Simulation summary

[r2SCAN] extra lanthanum atom in compacted amorphous SiO2, for q = +2, averaged over cells with only the lowest-energy site of each counted (remark: the glass is a bond-switching model): Bader charge of La = 2.02 e, net spin moment = 1 μB
[r2SCAN] rhombohedral LaAlO3 (R-3c), Mg on Al's site next to a vacancy of Al, charge -2: Bader charge of La (mean over 2 atoms 4.5 Å from the defect's centre) = 2.15 e